Calculated properties

Formula & Space group & Functional & Formation energy [eV per atom] \\
\hline
Mg2BiSbO6 & R-3, #148 & r²SCAN+D3(BJ) & -2.09 \\